tetragonal Cd1 Te2 Zn1 in P-4m2, no. 115, +3.6% biaxial strain parallel to (001), zero out-of-plane strain; bond-order (force field) (remark: without LO-TO splitting); highest optical phonon frequency at Γ: 217 cm^-1
tetragonal Co3 Ni3 Ru2 in P-4m2, no. 115, keeping the Fe2Co3Ni3 lattice; r²SCAN; mean density of states in a window of roughly ±0.2 eV centred on EF: 0.699 states/eV per atom; spin polarization around the Fermi energy: -15.98 %; largest on-site spin moment: 1.851 Bohr magnetons
cubic P2 Rb1 Sb1 in Fd-3m, no. 227; SevenNet-l3i5 (machine-learned potential) (remark: without LO-TO splitting); highest optical phonon frequency at Γ: 335 cm^-1
Sr2OI2 in Ibam, +0.5% biaxial strain in the (100) plane; HSE06@PBE (remark: doubtful: the step to a band edge, which was taken from another method's bands, may not hold here); theoretical energy gap: 4.3 eV
orthorhombic Ag3 Al4 Au3 La2 in Amm2, no. 38; vdW-DF-C09; V/N: 20 Å^3/atom
wurtzite AlSb in P63mc, -0.5% biaxial strain in the (11-20) plane; GGA-PBE (remark: doubtful); total (electronic + ionic) dielectric constant: 13 [experiment: unstrained AlSb (zincblende, F-43m): static permittivity = 11]
GeSiO4 in F-43m; HSE06; theoretical smallest direct gap: 5.938 eV
TiSnWSe6 in Cm; HSE06; theoretical energy gap: 0.0 eV
Cu1 Ni1 O4, 2D sheet; LDA; net magnetization: 0.0 μ_B/atom
monoclinic Mo2 S1 Se7 W2 in Pm, no. 6; r2SCAN+D3(BJ); V/N: 20 Å^3/atom
alpha-cristobalite SiO2 in P41212, -1% uniaxial strain along [110]; GGA-PBE; hole effective mass (harmonic mean over directions): 1.977 mₑ
tetragonal Hf1 O8 Si1 Zr2 in P-4m2, no. 115; mBJ; hole effective mass (harmonic mean over directions): 1.570 mₑ
rhombohedral Mg1 O5 Zn4 in R3m, no. 160, (0001) in-plane biaxial strain of +1%; PBEsol+D3(BJ); hole effective mass (harmonic mean over directions): 0.527 mₑ
pyrophanite (MnTiO3) in R-3, -4.5% biaxial strain in the (0001) plane, other dimensions held; r²SCAN; average nearest-neighbor distance ⟨dNN⟩: 1.882 Å; shortest O nearest-neighbour distance: 1.850 Å; longest O bond length in the first coordination shell: 2.152 Å
AsSI in Pnma, +1% biaxial strain in the (001) plane; r2SCAN+D3(BJ); theoretical smallest direct gap: 1.836 eV
trigonal Al1 B1 P2 in P3m1, no. 156; r²SCAN; formation energy: -0.3 eV per atom